Nd2Fe15Co2 (R-3m): theory against experiment

Lattice constant a
- calculated, GGA-PBE: 8.536 Å
- expt.: 8.56 Å (Th2Zn17 type, XRD Rietveld refinement)

Lattice constant c
- calculated, GGA-PBE: 12.51 Å
- expt.: 12.507 Å (Th2Zn17 type, XRD Rietveld refinement)